DFT results

CdZn$_3$Se$_4$ (space group I$\bar{4}$2m, #121) was studied in MACE-MPA-0+D3(BJ) (machine-learned potential), where its bulk modulus B equals 26 GPa.

Ti4Al3Si4Ge (space group C2) was studied in GGA-PBE, where its enthalpy of formation equals -0.41 eV per atom.

Zr-site Y (Y$_\text{Zr}$) in ZrHf (space group P$\bar{6}$m2, #187) (1-in-18 doping, with -3% equibiaxial strain parallel to (0001)) was studied in DFT-LDA (remark: doubtful: it includes the strain energy of another functional's geometry), where its substitutional energy equals 0.41 eV.

Ta-site Sb (Sb$_\text{Ta}$) in a sheet of TaSe$_2$ (x_Sb = 14.3%) was studied in revPBE, where its workfunction equals 5.29 eV.

The (110) surface of β-PtI2 (space group P21/c) (10.3 Å film) was studied in r²SCAN, where its ionization potential (IP) equals 5.46 eV.

A (100)-oriented surface of ferroelectric orthorhombic ZrO$_2$ (7.9 Å slab) was studied in HSE06@PBE, where its ionization potential (IP) equals 8.54 eV.

Within GGA-PBEsol, the neutral Al vacancy (V$_\text{Al}$) in Al$_2$Zr$_4$CO (space group P$\bar{3}$m1, #164) (periodic cell with 32 atoms) is found to have an electronic density of states near the Fermi level (within about 0.4 eV) of 0.518 states/eV per atom.

The neutral Sn vacancy (V$_\text{Sn}$) in cubic SnTe (periodic cell with 32 atoms) was studied in LAK, where its computed energy of the lowest unoccupied state relative to the highest occupied state equals 0.000 eV.